reaction NH3* → NH2* + H* on Ru(0001) precovered with 1.9 chd per nm², 1.59 nm² cell, chd: 1,3-cyclohexadiene
functional: harmonic transition-state theory on r2SCAN+rVV10//rev-vdW-DF2
remark: the same calculation in rev-vdW-DF2 missed its lab check on clean surfaces' barriers; any barrier to entering the layer is left out
log10 of the reactive uptake coefficient at 300 °C, excluding site blocking by the layer: -4.3